Compound & System & Theory & Result \\
\hline
the transition state of the gas-phase protolysis SiBr2Cl2 + HCl → SiBrCl3 + HBr & singlet path & ωB97X-D3(BJ) & distance between the H and Br atoms of the bond being made 1.85 angstrom; Mayer bond order of the developing hydrogen–bromine bond 0.30 \\
reactant-complex minimum on the gas-phase potential energy surface for the protolysis MoBr₄ + (CH₃)₂NNH₂ → Mo(CH₃N(CH₃)NH)Br₃ + HBr & in the S = 1 spin state & ωB97X-D3(BJ) & H–Br distance (bond formed in the reaction) 2.98 angstrom; Mayer bond order (MBO) of the H–Br bond created during the reaction 0.00 \\
the transition state of the gas-phase protolysis WBr3I2 + HI → WBr2I3 + HBr & doublet path & ωB97X-D3(BJ) & distance between the H and Br atoms of the bond being made 1.77 angstrom; Mayer bond order of the developing hydrogen–bromine bond 0.37 \\
reactant-complex minimum on the gas-phase potential energy surface for the protolysis WBr₅ + CH₃CH(CH₃)OH → W(CH₃CH(CH₃)O)Br₄ + HBr & total electron spin 1/2 & ωB97X-D3(BJ) & H–Br distance (bond formed in the reaction) 2.63 angstrom; Mayer bond order (MBO) of the H–Br bond created during the reaction 0.00 \\